ferroelectric orthorhombic HfO₂, Mg_{Hf}-C_{O} pair, charge +1, spin 1/2, on the O site with 3 Hf at a mean 2.10 Å, about C1 symmetry, nucleus: Hf with 6 O at 2.10 to 2.26 Å and 1 C at 2.26 Å, 2.26 Å from the atom with the most spin by r²SCAN on HSE06 geometries (remark: the electron may be partly the host's own) -> integrated spin magnetization in the atom's Voronoi volume 0.057 electrons
rutile SnO₂, V_{O}-Zn_{Sn} pair, charge +1, spin 1/2, about Cs symmetry, nucleus: Sn with 6 O at 2.02 to 2.15 Å, 2.15 Å from the atom with the most spin by PBEsol on HSE06 geometries -> integrated spin magnetization in the atom's Voronoi volume -0.005 electrons
alpha-Al2O3 (R-3c), Cl on O's site next to La on Al's site, charge 0, spin 1/2, about C1 symmetry, nucleus: Al with 5 O at 1.79 to 1.95 Å and 1 Cl at 2.25 Å, 3.4 Å from the atom with the most spin by DD-PBE0 on HSE06 geometries (remark: this charge is never the stable one) -> integrated spin magnetization in the atom's Voronoi volume 0.013 electrons
zinc-blende GaP (F-43m), Te on P's site next to interstitial H, charge +1, spin 1/2, about Cs symmetry, nucleus: P with 4 Ga at 2.36 to 2.37 Å, 2.36 Å from the atom with the most spin, mean of 2 alike by r²SCAN on HSE06 geometries (remark: this charge is never the stable one) -> integrated spin magnetization in the atom's Voronoi volume 0.039 electrons
wurtzite GaN, Mn_{Ga}-Ca_{Ga} pair, charge -1, spin 2, about Cs symmetry, nucleus: Mn with 4 N at 1.87 to 2.04 Å, part of the defect and with the most spin by r²SCAN on HSE06 geometries -> integrated spin magnetization in the atom's Voronoi volume 3.682 electrons
ZrSiO4 (I41/amd), vacancy of O next to a vacancy of O, charge -3, spin 1/2, about C1 symmetry, nucleus: Zr with 6 O at 2.20 to 2.68 Å and 1 Zr at 3.09 Å, with the most spin by DD-PBE0 on HSE06 geometries -> integrated spin magnetization in the atom's Voronoi volume 0.566 electrons
zinc blende GaAs (F-43m, cubic), Wᵢ, charge +2, spin 1, about C3v symmetry, nucleus: Ga with 4 As at 2.44 to 2.48 Å, 4.72 Å from the atom with the most spin, mean of 6 alike by PBEsol on HSE06 geometries -> integrated spin magnetization in the atom's Voronoi volume 0.006 electrons
cubic boron nitride, Zn at the B position, charge 0, spin 1/2, about C3v symmetry, nucleus: B with 4 N at 1.50 to 1.58 Å, 3.19 Å from the atom with the most spin, mean of 6 alike by HSE06 -> integrated spin magnetization in the atom's Voronoi volume -0.001 electrons, integrated p spin density inside the atomic PAW sphere -0.001 electrons
zinc blende InP, V_{In}-Si_{In} pair, charge -1, spin 1/2, about C1 symmetry, nucleus: In with 4 P at 2.54 to 2.57 Å, 2.55 Å from the atom with the most spin by r²SCAN on HSE06 geometries -> integrated spin magnetization in the atom's Voronoi volume 0.003 electrons
4H-SiC, Oᵢ-Sc_{Si} pair, 4H polytype, charge +1, spin 1, on the quasi-cubic site of Si, about C1 symmetry, nucleus: Sc with 1 O at 2.03 Å and 5 C at 2.08 to 2.63 Å, part of the defect, 2.48 Å from the atom with the most spin by r²SCAN on HSE06 geometries (remark: the ground state is unsure) -> integrated spin magnetization in the atom's Voronoi volume 0.154 electrons
rutile TiO2 (P42/mnm), Pd on Ti's site, charge -2, spin 1, about D2h symmetry, nucleus: Ti with 6 O at 1.86 to 2.00 Å, 3.57 Å from the atom with the most spin, mean of 4 alike by r²SCAN on HSE06 geometries -> integrated spin magnetization in the atom's Voronoi volume 0.033 electrons
zinc blende SiGe, Zn_{Si}, an ordered alloy, charge -1, spin 1/2, about Cs symmetry, nucleus: Si with 4 Ge at 2.40 to 2.41 Å, 6.08 Å from the atom with the most spin by PBEsol on HSE06 geometries (remark: probably depends on the cell's size) -> integrated spin magnetization in the atom's Voronoi volume 0.020 electrons
m-ZrO₂, Cl_{O}-Al_{Zr} pair, charge -1, spin 1/2, on the O site with 3 Zr at a mean 2.09 Å, about C1 symmetry, nucleus: Zr with 7 O at 2.07 to 2.27 Å, 3.19 Å from the atom with the most spin by DD-PBE0 on HSE06 geometries -> integrated spin magnetization in the atom's Voronoi volume 0.175 electrons
HfZrO₄ (Pc, monoclinic), W_{Hf}-Si_{Hf} pair, polar orthorhombic phase, Hf and Zr in alternate (001) planes, charge +1, spin 1/2, about C1 symmetry, nucleus: W with 7 O at 1.87 to 2.36 Å, part of the defect and with the most spin by HSE06 -> integrated spin magnetization in the atom's Voronoi volume 0.753 electrons, Ns↑ − Ns↓ in the atom's PAW sphere 0.041 electrons, integrated p spin density inside the atomic PAW sphere 0.003 electrons, atomic d spin population ρd (PAW sphere) 0.736 electrons
c-Si, Te_{Si}-S_{Si} pair, charge +1, spin 1/2, about Cs symmetry, nucleus: Si with 4 Si at 2.35 to 2.37 Å, 3.75 Å from the atom with the most spin, mean of 2 alike by HSE06 (remark: probably depends on the cell's size; sensitive to the k-mesh) -> integrated spin magnetization in the atom's Voronoi volume 0.013 electrons, Ns↑ − Ns↓ in the atom's PAW sphere 0.002 electrons, integrated p spin density inside the atomic PAW sphere 0.001 electrons, atomic d spin population ρd (PAW sphere) 0.001 electrons
HfSiO₄ (I4₁/amd, tetragonal), Fe_{Hf}, charge -1, spin 5/2, about D2d symmetry, nucleus: Hf with 8 O at 2.06 to 2.28 Å, 3.56 Å from the atom with the most spin, mean of 4 alike by PBEsol on HSE06 geometries -> integrated spin magnetization in the atom's Voronoi volume 0.004 electrons
hexagonal La₂O₃ (P-3m1, trigonal), N_{O}-N_{O} pair, charge -1, spin 1/2, on the O site with 6 La at a mean 2.73 Å and the O site with 4 La at a mean 2.39 Å, about Cs symmetry, nucleus: La with 6 O at 2.37 to 2.76 Å and 1 N at 2.75 Å, 2.75 Å from the atom with the most spin by r²SCAN on HSE06 geometries (remark: this charge is never the stable one) -> integrated spin magnetization in the atom's Voronoi volume -0.003 electrons
2H-AlN, Hᵢ-Hf_{Al} pair, charge -1, spin 1/2, about C1 symmetry, nucleus: Al with 4 N at 1.88 to 1.90 Å, 3.2 Å from the atom with the most spin by r²SCAN on HSE06 geometries -> integrated spin magnetization in the atom's Voronoi volume 0.007 electrons
cubic diamond (C), Ag_{C}, charge 0, spin 3/2, about Td symmetry, nucleus: C with 4 C at 1.52 to 1.55 Å, 3.93 Å from the atom with the most spin, mean of 12 alike by r²SCAN on HSE06 geometries -> integrated spin magnetization in the atom's Voronoi volume 0.035 electrons